Computed values

crystal; symmetry; method; remark; highest-frequency Γ mode without LO–TO splitting [cm-1]
MoMnAl; I4mm; MACE-MPA-0 (machine-learned potential); without LO-TO splitting; 317